compound	symmetry	system	method	E_form [eV]
Pd₂Ca₂Si	Fdd2	point defect Si_Pd⁰, 30-atom cell, μ_i = μ_i(pure element)	MACE-MPA-0 (machine-learned potential)	0.91